{"formula": "amorphous indium gallium zinc oxide with an atomic ratio of In:Ga:Zn = 5:1:3", "case": "H atom (neighbours Zn at 1.63 Å (which has 3 O), Zn at 1.66 Å (3 O); nearest O at 2.49 and 2.58 Å) at interstitial H (charge -1; as H on metal; nearest metals Zn at 1.6 Å, Zn at 1.7 Å, Zn at 2.9 Å, In at 2.9 Å and Ga at 3.0 Å)", "xc": "HSE06 on r²SCAN geometries", "remark": "such values missed their lab check, which had only other elements; a learned potential made the glass; usually not the lowest form at this charge", "quadrupole coupling C_Q of ²H [MHz]": 0.094, "field-gradient asymmetry η": 0.12}
{"formula": "amorphous indium gallium zinc oxide with an atomic ratio of In:Ga:Zn = 2:1:1", "case": "H atom (of a hydroxyl; nearest O at 0.986 and 1.89 Å; its O has In at 2.17 Å (which has 5 O), In at 2.29 Å (6 O), In at 2.37 Å (6 O)) at interstitial H (charge +1; as a hydroxyl; nearest metals In at 2.5 Å, Ga at 2.7 Å, In at 2.7 Å, In at 2.8 Å and In at 3.1 Å)", "xc": "HSE06 on r²SCAN geometries", "remark": "such values missed their lab check, which had only other elements; a learned potential made the glass", "quadrupole coupling C_Q of ²H [MHz]": 0.234, "field-gradient asymmetry η": 0.06}
{"formula": "amorphous InGaZnO4 (cooled at 270 K/ps)", "case": "H atom (neighbours Ga at 1.59 Å (which has 3 O), Zn at 2.13 Å (4 O), In at 2.21 Å (5 O); nearest O at 2.62 and 2.69 Å) at an O vacancy holding one H (charge -1; as H on metal; the missing O was bonded to 2 In, 1 Ga and 1 Zn; nearest metals Ga at 1.8 Å, Zn at 1.9 Å, In at 2.3 Å, In at 3.5 Å and In at 3.6 Å)", "xc": "r2SCAN meta-GGA", "remark": "such values missed their lab check, which had only other elements; a learned potential made the glass; metals trap two of the electrons, and in HSE06 such forms are almost never as stable as charge +1; includes a lasting rearrangement of the glass", "quadrupole coupling C_Q of ²H [MHz]": 0.069, "field-gradient asymmetry η": 0.23}
{"formula": "amorphous indium gallium zinc oxide with an atomic ratio of In:Ga:Zn = 3:1:1", "case": "H atom (neighbours In at 1.85 Å (which has 4 O), In at 2.04 Å (4 O); nearest O at 2.68 and 2.85 Å) at an O vacancy holding one H (charge +1; as H on metal; the missing O was bonded to 2 In and 1 Zn; nearest metals In at 1.9 Å, In at 2.2 Å, Zn at 3.0 Å, Ga at 3.2 Å and In at 3.7 Å)", "xc": "HSE06 on r²SCAN geometries", "remark": "such values missed their lab check, which had only other elements; a learned potential made the glass; includes a lasting rearrangement of the glass", "quadrupole coupling C_Q of ²H [MHz]": 0.062, "field-gradient asymmetry η": 0.08}